Formula & Case & Functional & Remark & Work function of the bare surface [eV] \\
\hline
(110) face of bare molybdenum & ordered monolayer of the alkyne C10H18 (R-C≡CH → RCC* + ½ H2, R = octyl), 3.58 molecules per nm², 1 per cell & optB88-vdW on rev-vdW-DF2 geometries & not checked against measurements; noisy by about 0.05 eV & 4.85 \\
(111) face of bare copper & ordered monolayer of the phosphonic acid C11H26NO3P (R-PO(OH)2 → RPO3H* + ½ H2, R = 11-aminoundecyl), 5.21 molecules per nm², 2 per cell & optB88-vdW on rev-vdW-DF2 geometries & not checked against measurements; noisy by about 0.05 eV & 5.09 \\
(0001) face of bare ruthenium & ordered monolayer of the carboxylic acid C12H24O3 (R-COOH → RCOO* + ½ H2, R = 11-hydroxyundecyl), 5.29 molecules per nm², 1 per cell & optB88-vdW on rev-vdW-DF2 geometries & not checked against measurements; noisy by about 0.05 eV & 5.31 \\
(111) face of bare gold & ordered monolayer of the thiol C6HF5S (R-SH → RS* + ½ H2, R = pentafluorophenyl), 3.43 molecules per nm², 2 per cell & rev-vdW-DF2 & not checked against measurements; without the herringbone reconstruction & 5.47 \\
bare W(110) & ordered monolayer of the amine C10H6F17N (R-NH2 → RNH2*, R = 1H,1H,2H,2H-perfluorodecyl), 2.83 molecules per nm², 1 per cell & optB88-vdW on rev-vdW-DF2 geometries & not checked against measurements; noisy by about 0.05 eV & 5.08 \\